First-principles data

With DFT-r2SCAN, we obtain for GaMn3Ti4 (P4/mmm) a magnon band width of 580 meV, a spin wave stiffness parameter Dsw of 1240 meV Å² and a micromagnetic exchange constant of 6.9 pJ/m.